Relaxed structures from a DFT study of the reaction Si-O + HCl → Si-Cl + H-O of one molecule with one Si-O bond in amorphous Zn2SiO4

They can include metastable forms, forms that only their symmetry keeps from distorting, and reference structures, such as a clean host or a free molecule. Many lattices were held, and may come from another functional. Learned potentials proposed many of the starting structures, and made any amorphous part.

A cell of the film with the gas or its products, at a minimum along the reaction's path (1 Cl, 1 H, 64 O, 16 Si and 32 Zn atoms), relaxed in r2SCAN+rVV10:
114
Lattice="11.0656 0.1353 -0.1049 0.1391 10.9908 -0.0523 -0.1065 -0.0518 11.2857" pbc="T T T"
O 4.403 8.09 0.156
Si 0.817 6.037 0.278
O 2.403 6.459 0.344
Zn 6.321 8.315 0.407
Zn 1.223 9.668 0.357
O 8.636 9.896 0.363
O 7.547 6.786 0.731
O 6.387 2.001 0.771
O 8.697 3.485 0.814
O 0.562 4.54 0.909
O 10.936 7.207 0.947
O 3.413 1.616 1.325
O 11.06 10.856 1.387
Zn 1.947 2.977 1.473
Zn 9.134 7.377 1.605
Si 9.563 10.344 1.702
Zn 7.732 4.897 1.798
Zn 3.587 8.074 1.992
O 1.953 9.026 1.996
O 8.599 0.583 2.343
O 4.684 10.489 2.306
O 5.65 8.218 2.534
Zn 6.858 1.376 2.637
O 3.078 4.338 2.599
O 9.682 8.973 2.607
Si 3.816 0.909 2.737
Zn 10.873 4.767 2.694
O 6.186 4.932 2.799
O 0.757 2.945 3.043
O 9.176 5.684 3.015
Zn 0.555 7.989 2.988
Zn 4.809 3.764 3.245
O 1.046 6.109 3.212
Zn 1.132 10.619 3.21
O 5.008 1.797 3.443
Si 5.517 9.589 3.413
O 3.595 6.777 3.536
Si 2.524 5.528 3.572
Zn 5.906 6.574 3.698
O 2.619 0.635 3.774
O 6.868 10.341 3.783
Zn 9.032 0.857 4.207
O 7.688 7.44 4.25
O 10.922 1.065 4.336
O 7.583 2.24 4.3
Si 8.772 6.273 4.53
Si 0.453 2.428 4.557
O 1.064 9.149 4.603
O 4.693 9.331 4.822
O 10.518 3.764 4.988
Zn 7.869 9.162 5.036
O 2.252 4.998 5.086
O 10.107 6.859 5.257
Zn 5.924 2.019 5.38
O 4.785 3.636 5.361
Zn 3.874 7.626 5.397
Zn 8.643 3.366 5.451
O 8.086 5.193 5.53
O 8.972 10.611 5.634
O 1.618 2.283 5.701
Zn 0.411 5.363 5.692
O 5.288 6.285 5.673
Zn 2.447 0.56 5.811
Si 1.352 8.883 6.171
Zn 2.805 3.572 6.288
O 2.188 7.473 6.32
Si 5.1 4.867 6.418
Zn 5.142 10.316 6.538
O 6.493 0.565 6.555
Si 8.089 0.494 6.845
O 8.668 2.033 6.901
O 2.331 10.013 6.865
O 4.012 1.135 6.985
Zn 9.564 7.777 7.029
O 11.07 8.95 6.985
O 7.687 8.434 7.112
O 6.264 4.33 7.417
O 3.765 4.851 7.445
Zn 7.687 5.624 7.469
O 0.804 5.068 7.609
O 5.112 8.82 7.737
Zn 2.383 6.269 7.855
O 9.454 6.12 8.076
Zn 10.566 10.293 8.235
O 8.627 10.797 8.199
Si 6.561 8.314 8.334
Si 3.819 1.308 8.603
Zn 9.335 2.204 8.696
Si 10.704 5.257 8.659
O 6.617 6.731 8.734
O 2.254 1.705 8.844
O 10.864 1.021 8.922
Zn 3.354 9.424 8.934
Zn 5.116 4.233 9.111
O 10.11 3.872 9.264
O 2.917 7.507 9.256
O 4.66 2.435 9.413
O 4.275 0.015 9.495
O 6.798 9.082 9.803
Si 1.172 1.041 9.88
Cl 10.518 8.755 9.925
Zn 7.704 10.782 9.912
O 0.4 5.866 9.981
O 8.077 1.657 10.162
O 1.869 10.527 10.165
O 6.792 4.01 10.329
O 4.561 5.629 10.366
Zn 6.644 5.913 10.477
Si 3.539 6.845 10.621
H 9.06 9.248 11.046
Zn 4.598 1.439 11.137
O 0.878 2.015 11.158
Si 7.401 2.76 11.15
Zn 10.366 3.303 11.162

A cell of the film with the gas or its products, at a minimum along the reaction's path (1 Cl, 1 H, 64 O, 16 Si and 32 Zn atoms), relaxed in r2SCAN+rVV10:
114
Lattice="11.0656 0.1353 -0.1049 0.1391 10.9908 -0.0523 -0.1065 -0.0518 11.2857" pbc="T T T"
Si 0.734 6.056 0.208
O 2.333 6.375 0.34
O 4.375 7.891 0.372
O 6.414 1.908 0.649
O 7.579 6.493 0.721
O 7.523 9.212 0.728
Zn 1.754 10.055 0.71
O 8.677 3.39 0.763
O 10.846 7.283 0.792
O 0.454 4.587 0.863
Zn 8.973 7.808 1.043
Zn 6.189 7.891 1.042
O 3.367 1.527 1.286
Zn 1.927 2.955 1.489
Si 9.947 10.497 1.58
O 0.214 0.013 1.813
Zn 7.796 4.843 1.81
O 8.702 0.574 2.026
Zn 3.527 7.882 2.17
O 1.993 8.987 2.22
O 4.592 10.427 2.325
O 9.866 9.102 2.419
Zn 6.88 1.186 2.46
O 3.069 4.326 2.586
Si 3.81 0.904 2.731
Zn 10.889 4.728 2.668
Zn 0.457 7.861 2.657
O 6.204 4.931 2.804
O 5.505 8.115 2.86
O 0.815 2.969 3.113
O 9.216 5.504 3.054
Zn 4.823 3.759 3.168
O 1.053 6.102 3.171
O 5.064 1.792 3.315
Si 5.428 9.612 3.482
Zn 1.194 10.606 3.495
Si 2.49 5.465 3.614
O 3.559 6.69 3.708
O 6.819 10.374 3.679
O 2.673 0.723 3.833
Zn 9.069 0.911 3.946
Zn 6.008 6.45 3.897
O 7.634 2.243 4.081
O 7.79 7.434 4.092
O 10.882 1.121 4.371
Si 8.846 6.262 4.452
Si 0.485 2.439 4.626
Zn 7.919 9.166 4.832
O 4.635 9.449 4.911
O 10.559 3.771 5.065
O 2.184 4.891 5.098
O 1.387 9.628 5.133
Zn 6.009 2.007 5.196
O 10.163 6.899 5.193
Zn 8.643 3.403 5.263
O 4.821 3.593 5.34
O 9.008 10.626 5.374
O 8.105 5.236 5.49
Zn 3.962 7.664 5.492
Zn 0.391 5.355 5.731
O 1.61 2.174 5.799
O 5.321 6.245 5.762
Zn 2.38 0.378 5.915
Zn 2.845 3.466 6.263
Si 5.125 4.79 6.442
O 2.28 7.48 6.445
O 6.591 0.619 6.456
Si 8.216 0.518 6.626
Si 1.497 8.907 6.558
Zn 5.242 10.394 6.562
O 8.763 2.062 6.713
Zn 9.56 7.816 6.906
O 7.696 8.407 6.859
O 3.989 1.03 7.022
O 6.304 4.283 7.428
O 3.782 4.748 7.449
Zn 7.691 5.616 7.413
O 0.081 8.701 7.39
O 2.361 9.979 7.437
O 0.832 5.085 7.624
O 5.139 8.767 7.587
Zn 2.458 6.187 7.915
O 8.834 10.806 7.944
O 9.454 6.167 7.977
Si 6.637 8.339 8.139
Zn 10.743 10.424 8.186
Zn 9.384 2.306 8.512
Si 3.835 1.222 8.639
Si 10.684 5.322 8.609
O 6.676 6.791 8.662
O 10.923 1.144 8.877
O 2.324 1.749 8.947
Zn 3.535 9.283 8.899
Zn 5.119 4.129 9.128
O 10.094 3.941 9.222
O 2.996 7.446 9.327
O 4.789 2.3 9.379
O 6.97 9.28 9.414
O 4.386 10.919 9.514
Zn 7.726 10.95 9.549
Si 1.178 1.125 9.927
O 0.312 6.016 9.914
O 8.091 1.728 9.966
O 6.786 4.015 10.288
O 1.77 10.606 10.291
O 4.55 5.541 10.372
Zn 6.629 5.943 10.381
Si 3.533 6.741 10.703
Cl 9.836 9.908 10.761
H 7.307 9.177 11.031
Zn 4.624 1.287 11.13
Si 7.394 2.739 11.052
Zn 10.295 3.338 11.12
O 0.848 2.117 11.172

A cell of the film after the reaction (1 Cl, 1 H, 64 O, 16 Si and 32 Zn atoms), relaxed in r2SCAN+rVV10:
114
Lattice="11.0656 0.1353 -0.1049 0.1391 10.9908 -0.0523 -0.1065 -0.0518 11.2857" pbc="T T T"
Si 0.738 6.071 0.209
O 4.375 8.004 0.187
O 2.337 6.443 0.324
Zn 6.247 8.365 0.381
O 7.557 6.717 0.624
O 6.365 2.086 0.66
O 8.653 3.488 0.726
Zn 1.847 10.08 0.708
O 10.838 7.288 0.798
O 0.482 4.591 0.86
O 7.612 9.511 1.005
Zn 8.982 7.92 1.119
O 3.372 1.485 1.313
Zn 1.904 2.884 1.495
Si 10.039 10.601 1.614
Zn 7.807 5.052 1.707
O 0.317 0.084 1.794
H 7.478 9.816 1.928
O 8.776 0.662 2.08
Zn 3.656 7.922 2.069
O 2.087 9.003 2.205
O 4.709 10.439 2.332
Zn 7.054 1.679 2.42
O 9.978 9.198 2.448
O 3.045 4.298 2.546
Zn 0.535 7.895 2.618
Zn 10.875 4.736 2.655
O 5.568 8.108 2.669
Si 3.891 0.886 2.751
O 6.261 4.869 2.764
O 9.21 5.548 3.033
O 0.77 2.95 3.095
Zn 4.807 3.783 3.127
O 1.047 6.111 3.141
O 5.127 1.818 3.297
Si 5.53 9.535 3.44
Zn 1.257 10.62 3.489
Si 2.486 5.466 3.554
O 3.578 6.675 3.597
Zn 6.001 6.481 3.726
O 6.956 10.217 3.697
O 2.761 0.695 3.866
Zn 8.989 0.703 4.074
O 7.668 2.188 4.184
O 7.771 7.411 4.161
O 10.836 1.081 4.351
Si 8.831 6.233 4.472
Si 0.432 2.401 4.602
O 4.729 9.351 4.872
O 10.535 3.743 5.059
O 2.19 4.91 5.053
Zn 7.83 9.086 5.066
O 1.368 9.636 5.122
Zn 5.967 1.987 5.208
O 10.151 6.862 5.221
O 4.782 3.583 5.274
Zn 8.653 3.349 5.375
Zn 3.924 7.609 5.384
O 8.119 5.186 5.502
O 8.998 10.547 5.577
Zn 0.391 5.317 5.705
O 5.318 6.231 5.658
O 1.581 2.166 5.759
Zn 2.353 0.39 5.945
Zn 2.849 3.45 6.176
O 6.528 0.577 6.443
Si 5.112 4.792 6.36
O 2.264 7.474 6.383
Si 1.49 8.902 6.539
Zn 5.177 10.348 6.55
Si 8.122 0.477 6.762
O 8.702 2.009 6.827
Zn 9.583 7.735 6.949
O 3.984 1.04 7.022
O 7.71 8.378 7.019
O 6.279 4.232 7.335
O 3.777 4.756 7.383
Zn 7.669 5.561 7.418
O 0.078 8.689 7.385
O 2.382 9.96 7.407
O 0.805 5.071 7.608
O 5.146 8.802 7.676
Zn 2.438 6.171 7.845
O 9.42 6.111 8.024
O 8.655 10.764 8.115
Si 6.59 8.269 8.247
Zn 10.591 10.381 8.15
Si 3.818 1.241 8.639
Zn 9.313 2.231 8.634
Si 10.677 5.276 8.618
O 6.562 6.683 8.627
O 10.879 1.065 8.876
O 2.277 1.707 8.898
Zn 3.485 9.313 8.939
Zn 5.105 4.17 9.045
O 10.112 3.883 9.226
O 2.958 7.424 9.249
O 4.705 2.365 9.398
O 4.402 10.954 9.526
O 6.883 9.036 9.674
Si 1.153 1.077 9.895
O 0.309 5.983 9.916
Zn 7.734 10.72 9.875
O 8.047 1.628 10.076
O 6.841 4.028 10.137
O 1.798 10.571 10.264
O 4.524 5.536 10.37
Zn 6.591 5.926 10.401
Si 3.516 6.763 10.632
Cl 9.887 9.89 10.806
Si 7.39 2.795 11.01
Zn 4.599 1.361 11.138
O 0.836 2.075 11.145
Zn 10.314 3.348 11.134

A cell of the film after the gas was taken out (64 O, 16 Si and 32 Zn atoms), relaxed in r2SCAN+rVV10:
112
Lattice="11.0656 0.1353 -0.1049 0.1391 10.9908 -0.0523 -0.1065 -0.0518 11.2857" pbc="T T T"
Zn 4.698 1.497 -0.038
O 4.368 8.015 0.103
O 9.239 9.856 0.138
Si 0.763 6.104 0.217
O 2.377 6.348 0.36
Zn 6.29 8.265 0.46
Zn 1.523 9.832 0.636
O 7.624 6.805 0.677
Zn 9.169 7.915 0.705
O 6.402 1.967 0.768
O 8.673 3.496 0.783
O 11.009 7.457 0.775
O 0.392 4.645 0.858
O 3.336 1.587 1.401
Zn 1.884 2.95 1.555
Si 9.738 10.454 1.578
O 0.211 10.812 1.714
Zn 7.776 4.972 1.808
Zn 3.613 7.985 2.002
O 8.716 0.674 2.2
O 2.024 8.955 2.175
O 4.572 10.441 2.331
O 5.638 8.193 2.477
O 9.634 9.075 2.543
Zn 6.884 1.296 2.586
Zn 10.792 4.791 2.639
O 6.103 4.971 2.647
O 3.014 4.282 2.693
Si 3.784 0.889 2.807
Zn 0.443 7.954 2.913
O 0.663 2.998 3.097
O 9.118 5.531 3.118
O 1.014 6.103 3.113
Zn 4.812 3.76 3.269
O 5.021 1.763 3.433
Si 5.534 9.578 3.353
O 3.583 6.732 3.535
O 6.908 10.378 3.457
Zn 1.121 10.593 3.477
Si 2.462 5.527 3.594
Zn 5.914 6.528 3.714
O 2.633 0.619 3.899
Zn 9.1 0.998 4.105
Zn 8.389 9.23 4.109
O 7.608 2.266 4.23
O 7.637 7.451 4.23
O 10.948 1.132 4.473
Si 8.689 6.258 4.525
Si 0.449 2.507 4.639
O 0.769 9.007 4.617
O 4.846 9.307 4.823
O 10.499 3.783 5.144
O 2.148 5.174 5.156
O 10.002 6.924 5.235
Zn 5.965 1.994 5.329
O 4.824 3.593 5.335
Zn 3.904 7.634 5.322
O 8.983 10.544 5.427
Zn 8.585 3.391 5.482
O 8.002 5.216 5.571
Zn 0.262 5.445 5.643
O 1.693 2.426 5.702
O 5.237 6.244 5.666
Zn 2.493 0.696 5.915
Si 1.164 8.919 6.178
Si 5.034 4.811 6.399
O 2.347 7.802 6.402
O 6.543 0.507 6.467
Zn 5.322 10.156 6.596
Si 8.149 0.362 6.719
Zn 2.338 3.851 6.652
O 8.713 1.925 6.819
O 1.576 10.384 6.755
Zn 9.383 7.844 6.99
O 3.988 0.748 7.189
O 11.049 8.709 7.179
O 7.597 8.347 7.304
O 6.202 4.337 7.431
O 3.717 4.889 7.46
Zn 7.567 5.717 7.495
O 0.831 5.115 7.583
Zn 2.393 6.432 7.772
Zn 10.87 10.514 7.854
O 9.412 6.098 8.009
O 5.115 8.84 7.989
O 8.794 10.666 8.053
Si 6.563 8.264 8.545
Zn 9.275 2.224 8.632
Si 10.673 5.293 8.613
Si 3.761 1.142 8.752
O 2.199 1.598 8.926
O 6.515 6.676 8.911
O 10.775 1.027 9.027
Zn 5.112 4.125 9.096
O 10.171 3.865 9.196
O 2.922 7.409 9.32
O 4.606 2.343 9.433
Zn 3.703 9.208 9.424
O 4.31 10.964 9.782
O 0.307 5.999 9.92
Zn 8.17 10.605 9.921
Si 1.084 1.014 9.98
O 6.874 9.06 9.986
O 8.131 1.606 10.145
O 6.792 3.911 10.262
O 1.671 10.457 10.252
O 4.52 5.451 10.457
Zn 6.576 5.769 10.601
Si 3.519 6.681 10.655
Si 7.419 2.695 11.128
Zn 10.31 3.33 11.121
O 0.835 2.045 11.224

A cell of the film after the reaction (1 Cl, 1 H, 64 O, 16 Si and 32 Zn atoms), relaxed in r2SCAN+rVV10:
114
Lattice="11.0656 0.1353 -0.1049 0.1391 10.9908 -0.0523 -0.1065 -0.0518 11.2857" pbc="T T T"
O 0.84 1.857 0.039
Si 0.882 6.098 0.11
O 2.461 6.449 0.324
O 4.544 7.985 0.29
O 10.059 10.395 0.328
Zn 0.811 9.572 0.506
O 7.423 6.668 0.604
Zn 9.123 7.491 0.624
O 11.029 7.468 0.613
O 6.503 2.27 0.685
O 0.486 4.649 0.716
O 8.74 3.746 0.825
Zn 6.413 8.501 0.954
O 3.569 1.455 1.185
Zn 2.054 2.767 1.433
O 8.231 8.971 1.518
Zn 7.737 5.115 1.807
Si 9.312 10.139 1.772
Zn 3.572 8.242 2.015
O 1.831 9.125 2.089
O 8.553 0.548 2.311
O 3.101 4.319 2.417
Zn 7.015 1.736 2.476
Zn 10.843 4.685 2.494
O 4.682 10.363 2.497
Si 3.875 0.862 2.666
Zn 0.429 7.833 2.762
O 5.623 8.177 2.844
O 0.802 2.956 2.94
O 6.262 4.909 2.915
O 9.281 5.658 2.948
O 10.383 9.559 2.893
O 1.027 6.058 2.968
Zn 4.808 3.78 3.138
O 5.081 1.792 3.313
Si 2.503 5.503 3.382
O 3.467 6.821 3.415
Zn 1.098 10.475 3.462
O 2.606 0.734 3.638
Si 5.532 9.575 3.687
Zn 6.156 6.554 3.828
O 6.89 10.321 4.029
Zn 8.986 0.759 4.214
O 10.87 1.089 4.173
O 7.922 7.498 4.171
O 7.63 2.229 4.266
Si 0.483 2.405 4.45
Si 8.963 6.298 4.422
O 10.562 3.721 4.934
O 2.292 4.955 4.902
O 10.364 6.845 5.095
Zn 8.018 9.186 5.087
O 4.674 9.331 5.077
Zn 5.906 1.946 5.217
Zn 3.824 7.537 5.221
O 4.794 3.606 5.261
O 1.582 9.836 5.268
Zn 8.676 3.387 5.356
O 8.243 5.251 5.446
O 1.623 2.233 5.617
Zn 0.515 5.237 5.63
O 5.299 6.272 5.637
Zn 2.492 0.487 5.721
O 9.008 10.755 5.863
Zn 2.854 3.52 6.157
Si 5.147 4.816 6.33
O 2.232 7.424 6.323
O 6.358 0.65 6.566
Si 1.708 8.948 6.61
O 8.147 8.225 6.827
Zn 10.009 7.563 6.9
Zn 5.013 10.273 6.901
Si 7.919 0.656 6.957
O 8.544 2.184 6.964
O 3.814 1.128 7.065
O 6.33 4.265 7.287
O 3.838 4.774 7.371
Zn 7.865 5.383 7.407
O 0.251 8.793 7.39
O 1.04 4.988 7.527
O 2.832 9.725 7.469
Zn 10.274 10.397 7.837
O 9.655 5.913 7.878
Zn 2.59 6.232 7.869
Si 7.168 8.164 8.105
O 5.962 9.165 8.166
O 8.427 10.943 8.324
O 6.832 6.66 8.546
Zn 9.462 2.279 8.63
Si 10.933 5.178 8.558
Si 3.689 1.251 8.701
O 10.795 0.859 8.934
Zn 5.215 4.057 9.02
O 2.148 1.606 9.075
O 10.446 3.806 9.232
O 3.103 7.444 9.312
O 4.663 2.321 9.42
Zn 3.118 9.393 9.37
O 4.289 10.919 9.5
Cl 8.807 8.456 9.611
O 0.499 6.031 9.796
Si 1.034 0.873 10.006
O 6.997 4.044 10.032
H 6.082 10.082 10.119
O 8.509 1.874 10.333
O 4.619 5.521 10.317
Zn 6.57 5.931 10.327
O 1.638 10.336 10.355
Zn 8.366 10.918 10.375
Si 3.683 6.776 10.69
O 6.507 10.36 10.962
Zn 4.989 1.069 11.094
Si 7.561 2.963 11.089
Zn 10.351 3.241 11.158

A cell of the film with the gas or its products, at a minimum along the reaction's path (1 Cl, 1 H, 64 O, 16 Si and 32 Zn atoms), relaxed in r2SCAN+rVV10:
114
Lattice="10.7586 0.0829 0.1027 0.0851 10.853 0.1202 0.1073 0.1251 11.2043" pbc="T T T"
O 8.792 3.299 0.246
O 0.219 7.73 0.216
Zn 0.814 4.372 0.421
Zn 3.305 7.177 0.512
O 5.205 7.74 0.502
Zn 6.939 6.954 0.81
Zn 5.216 1.094 0.865
Zn 2.341 1.886 0.877
O 7.185 0.654 1.042
O 4.325 4.868 1.108
Si 8.238 10.184 1.232
O 1.99 5.918 1.304
O 1.75 0.119 1.475
Si 2.942 9.793 1.5
Si 9.155 3.479 1.796
O 7.477 8.864 1.822
O 4.453 10.328 1.801
Zn 6.001 4.087 1.916
O 10.24 4.668 2.045
O 2.182 3.445 2.064
Si 3.044 4.871 2.106
Zn 0.841 7.426 2.087
Zn 5.519 8.802 2.187
O 5.145 2.391 2.371
O 6.58 5.875 2.361
O 2.557 8.493 2.434
O 9.262 10.483 2.501
Zn 0.197 0.337 2.555
O 9.981 2.184 2.568
O 7.745 3.361 2.623
Zn 7.954 1.423 2.795
Zn 0.562 3.431 3.222
O 3.289 5.373 3.594
Zn 8.681 8.716 3.564
O 10.573 8.168 3.697
Si 5.069 1.756 3.838
Si 6.39 6.523 3.844
O 5.254 7.719 3.757
O 3.719 0.912 3.914
O 6.474 0.767 3.957
O 1.242 0.317 4.225
O 7.838 7.163 4.249
Zn 3.335 7.791 4.168
Si 2.727 0.115 4.924
O 0.653 3.886 5.018
O 6.063 5.436 4.991
O 1.751 7.06 5.036
O 5.206 2.72 5.101
Si 0.324 7.812 5.143
Zn 2.174 5.142 5.209
O 3.33 9.457 5.241
O 8.211 10.063 5.285
Si 6.939 0.352 5.514
O 8.785 4.152 5.645
Zn 6.892 3.56 5.736
Zn 10.761 0.33 5.795
Zn 8.334 6.11 5.857
O 0.261 9.222 6.005
H 8.214 9.389 6.005
O 10.101 6.927 6.09
Si 10.221 3.576 6.189
O 7.524 1.622 6.288
O 2.746 0.858 6.374
O 10.149 1.952 6.372
O 5.759 10.664 6.422
Zn 4.764 5.598 6.507
Zn 3.875 2.512 6.572
O 3.24 4.317 6.556
Zn 4.543 9.074 6.777
Cl 6.719 7.946 6.912
O 3.82 7.236 7.105
O 6.034 4.383 7.375
O 10.634 4.208 7.637
Zn 8.767 1.595 7.837
Zn 10.54 6.15 7.829
O 8.305 5.803 7.918
Zn 10.77 9.093 8.035
Zn 5.734 0.402 8.189
Zn 2.141 4.117 8.209
O 1.702 6.004 8.18
Si 2.749 7.213 8.348
O 9.217 10.235 8.283
Zn 2.782 0.352 8.355
O 4.629 1.98 8.359
O 1.81 2.241 8.5
Si 7.136 4.775 8.472
O 1.866 8.592 8.503
O 4.384 9.952 8.618
O 7.937 3.42 8.849
Zn 7.736 7.299 9.112
O 9.977 7.641 9.096
O 7.297 0.728 9.305
O 9.952 1.959 9.355
O 1.162 0.121 9.593
Si 0.752 1.703 9.605
Zn 9.715 3.944 9.572
Si 8.225 10.175 9.565
O 3.55 3.982 9.734
O 6.482 5.661 9.69
O 3.667 7.02 9.717
O 7.09 9.02 9.687
Si 4.419 2.616 9.852
Zn 4.937 8.831 10.047
Zn 4.712 5.389 10.321
O 10.713 5.478 10.341
Zn 1.308 9.2 10.356
Zn 7.614 2.312 10.521
Si 10.115 6.983 10.602
O 5.777 2.892 10.742
O 3.754 1.438 10.8
O 0.962 2.597 10.983
O 9.068 10.146 10.995
O 8.601 6.859 11.073
O 3.037 9.244 11.218

A cell of the film with the gas or its products, at a minimum along the reaction's path (1 Cl, 1 H, 64 O, 16 Si and 32 Zn atoms), relaxed in r2SCAN+rVV10:
114
Lattice="10.7586 0.0829 0.1027 0.0851 10.853 0.1202 0.1073 0.1251 11.2043" pbc="T T T"
O 0.24 7.755 0.197
O 8.742 3.396 0.256
Zn 0.755 4.347 0.491
O 5.245 7.721 0.488
Zn 6.824 6.611 0.619
Zn 3.332 7.183 0.573
Zn 5.321 0.978 0.969
Zn 2.391 1.894 0.959
O 4.24 4.8 1.119
O 7.294 0.59 1.264
O 1.966 5.905 1.297
Si 8.314 10.096 1.334
O 1.849 0.117 1.558
Si 3.006 9.772 1.562
Si 9.116 3.462 1.813
Zn 5.938 3.91 1.784
O 7.526 8.781 1.925
O 4.531 10.232 1.894
O 2.127 3.437 2.149
O 10.191 4.66 2.099
Si 2.985 4.858 2.138
Zn 0.874 7.417 2.062
Zn 5.602 8.675 2.217
O 6.414 5.734 2.283
O 5.123 2.287 2.449
O 2.591 8.437 2.447
O 9.528 10.181 2.41
Zn 0.218 0.348 2.511
O 9.96 2.156 2.504
O 7.709 3.361 2.641
Zn 7.854 1.486 3.012
Zn 0.484 3.36 3.276
Zn 8.743 8.17 3.344
O 3.217 5.41 3.614
O 10.613 7.96 3.719
Si 6.306 6.299 3.811
O 5.28 7.599 3.795
Si 4.988 1.663 3.929
O 3.553 0.968 3.956
O 6.3 0.62 4.057
O 7.855 6.716 4.145
H 8.916 10.566 4.08
Zn 3.345 7.752 4.204
O 1.111 0.375 4.277
O 8.659 0.447 4.594
Si 2.584 0.14 4.966
O 5.936 5.308 5.028
O 0.54 3.891 5.062
O 5.16 2.644 5.186
Zn 2.096 5.098 5.209
O 1.795 7.053 5.194
Si 0.334 7.756 5.192
O 3.203 9.471 5.215
Si 6.987 0.196 5.552
Zn 10.423 0.304 5.634
O 8.685 4.001 5.772
Zn 8.392 5.952 5.818
Cl 7.805 9.018 5.761
Zn 6.793 3.429 5.939
O 0.216 9.19 5.988
O 10.115 6.826 6.099
Si 10.175 3.539 6.288
O 2.711 0.827 6.441
O 7.387 1.446 6.541
O 10.212 1.942 6.549
Zn 4.658 5.536 6.49
O 5.702 10.583 6.458
Zn 3.827 2.465 6.633
O 3.158 4.263 6.561
Zn 4.364 9.223 6.791
O 3.978 7.306 7.176
O 5.844 4.346 7.524
O 10.563 4.291 7.694
O 7.869 6.054 7.734
Zn 10.729 6.206 7.809
Zn 8.824 1.521 7.89
Zn 10.785 9.158 8.023
Zn 5.755 0.438 8.146
O 1.831 6 8.19
Zn 2.189 4.097 8.287
Zn 2.757 0.409 8.425
Si 2.825 7.253 8.365
O 9.272 10.306 8.384
O 4.6 1.962 8.454
Si 6.991 4.885 8.51
O 1.88 8.594 8.498
O 1.743 2.263 8.568
O 4.343 9.997 8.674
O 7.937 3.62 8.853
O 10.01 7.606 9.048
Zn 7.867 7.383 9.093
O 7.25 0.744 9.42
O 7.039 9.04 9.392
O 9.895 2.011 9.468
Zn 9.705 4.014 9.586
Si 8.179 10.192 9.579
O 1.119 0.138 9.657
Si 0.707 1.718 9.691
O 3.546 3.93 9.814
O 6.443 5.707 9.836
O 3.68 7.051 9.76
Si 4.463 2.594 9.958
Zn 4.933 8.852 10.061
Zn 4.623 5.393 10.354
O 10.738 5.502 10.373
Zn 1.368 9.215 10.374
Zn 7.662 2.375 10.472
Si 10.139 7.007 10.595
O 5.827 2.926 10.839
O 3.844 1.421 10.933
O 8.604 6.961 11.042
O 8.94 10.02 11.014
O 0.972 2.577 11.075
O 3.077 9.255 11.262

A cell of the film after the reaction (1 Cl, 1 H, 64 O, 16 Si and 32 Zn atoms), relaxed in r2SCAN+rVV10:
114
Lattice="10.7586 0.0829 0.1027 0.0851 10.853 0.1202 0.1073 0.1251 11.2043" pbc="T T T"
O 0.235 7.74 0.206
O 8.727 3.359 0.263
Zn 0.757 4.337 0.504
O 5.246 7.729 0.504
Zn 3.333 7.176 0.569
Zn 6.928 6.806 0.825
Zn 5.275 1.001 0.901
Zn 2.345 1.858 0.968
O 4.286 4.789 1.137
O 7.233 0.521 1.167
O 1.984 5.885 1.303
Si 8.268 10.036 1.261
O 1.786 0.08 1.558
Si 2.975 9.763 1.555
Si 9.114 3.41 1.82
Zn 5.966 3.938 1.905
O 7.489 8.719 1.863
O 4.487 10.27 1.882
O 2.139 3.424 2.139
O 10.178 4.621 2.109
Si 3.012 4.837 2.136
Zn 0.869 7.385 2.068
Zn 5.553 8.732 2.239
O 5.092 2.285 2.403
O 6.454 5.755 2.36
O 2.602 8.419 2.44
O 9.419 10.19 2.4
Zn 0.161 0.274 2.549
O 9.989 2.118 2.482
O 7.711 3.254 2.649
Zn 7.886 1.308 2.894
Zn 0.499 3.325 3.268
Zn 8.756 8.431 3.47
O 3.255 5.377 3.614
O 10.647 8.008 3.724
O 5.288 7.656 3.823
O 3.518 0.98 3.938
Si 4.961 1.666 3.882
Si 6.348 6.386 3.859
O 6.265 0.617 4.037
O 7.878 6.866 4.171
Zn 3.351 7.764 4.203
O 1.082 0.356 4.291
O 8.619 0.813 4.702
Si 2.569 0.143 4.962
H 8.778 1.699 5.092
O 5.137 2.673 5.12
O 0.57 3.849 5.061
O 5.992 5.383 5.074
Zn 2.112 5.078 5.192
O 1.824 7.028 5.175
Si 0.37 7.74 5.187
O 3.203 9.479 5.212
Si 6.948 0.301 5.556
Zn 10.405 0.213 5.658
O 8.702 3.984 5.709
Cl 7.967 9.217 5.676
Zn 8.418 5.958 5.784
Zn 6.759 3.493 5.879
O 0.269 9.154 6.022
O 10.147 6.803 6.078
Si 10.186 3.535 6.281
O 2.707 0.834 6.432
O 10.153 1.925 6.52
Zn 4.66 5.557 6.514
O 5.727 10.54 6.455
O 7.25 1.529 6.622
Zn 3.825 2.474 6.599
O 3.17 4.275 6.562
Zn 4.349 9.225 6.798
O 3.972 7.309 7.191
O 5.845 4.313 7.488
O 10.544 4.28 7.688
O 7.905 6.01 7.701
Zn 10.707 6.195 7.816
Zn 8.767 1.58 7.917
Zn 5.748 0.448 8.14
Zn 10.793 9.142 8.056
O 1.819 6.002 8.189
Zn 2.203 4.109 8.293
O 9.275 10.307 8.336
Zn 2.765 0.419 8.426
O 4.541 1.943 8.423
Si 2.824 7.243 8.386
Si 7.005 4.845 8.46
O 1.885 8.586 8.524
O 1.729 2.278 8.553
O 4.348 9.994 8.674
O 7.943 3.577 8.831
O 9.998 7.592 9.056
Zn 7.792 7.284 9.151
O 7.042 9 9.344
O 7.259 0.709 9.4
O 9.892 2.002 9.466
Si 8.182 10.153 9.523
O 1.121 0.139 9.639
Zn 9.696 4.001 9.614
Si 0.705 1.72 9.678
O 3.559 3.957 9.803
O 6.457 5.69 9.757
O 3.692 7.029 9.771
Si 4.42 2.585 9.925
Zn 4.936 8.838 10.056
Zn 4.692 5.381 10.393
O 10.743 5.486 10.378
Zn 1.349 9.221 10.383
Zn 7.644 2.347 10.475
Si 10.138 6.99 10.597
O 5.802 2.856 10.781
O 3.768 1.421 10.893
O 8.604 6.902 11.045
O 8.946 9.961 10.963
O 0.961 2.578 11.064
O 3.064 9.247 11.257
